Calculated properties

ordered Hf₀.₅Ti₀.₅Mo₀.₅W₀.₅O₄ (No. 47) by DFT (PBE) (remark: doubtful: the cell and its end members may not have kept one structure) -> excess enthalpy over a mechanical mixture of Pmmm HfW₂TiO₈ and Pmmm HfMo₂TiO₈ -4.923 meV per atom